| formula | symmetry | case | method | result |
|---|---|---|---|---|
| rhombohedral Cd₃Hg₂S₃Se₂ | R3m, #160 | (112̄0)-oriented surface, film thickness 6.4 Å | PET-MAD-S 1.6 (machine-learned potential) | surface energy per unit area 0.37 J m⁻² |
| Hf3Ge2 | P4/mbm | Sn substituting for Ge, 1 in 12 | PBEsol | energy of substitution 1.15 eV |